{"formula": "wurtzite indium monoantimonide(112̄0) slab", "case": "6.9 Å film", "xc": "r2SCAN meta-GGA", "electron affinity [eV]": 4.20, "lab value": "InSb (phase not stated): electron affinity 4.59 eV (77 K)"}
{"formula": "C40 vanadium disilicide(0001) slab", "sg": "P6₄22", "case": "6.3 Å film", "xc": "r2SCAN meta-GGA", "remark": "doubtful", "work function [eV]": 4.07, "lab value": "VSi2 (P6222): work function 3.2 eV (298 K)"}
{"formula": "Ba₂GeSe₂Te₂", "sg": "P2₁/m", "case": "I_Te defect (site 2 of 2), 1 in 8", "xc": "DFT (PBE)", "remark": "doubtful: it includes the strain energy of another functional's geometry", "substitution energy [eV]": -0.40}
{"formula": "ordered Si₁.₅Ge₀.₅C(100) slab", "sg": "Imm2", "case": "9.4 Å film", "xc": "DFT-LDA", "remark": "doubtful: it includes the strain energy of another functional's geometry", "surface energy [J/m2]": 1.77}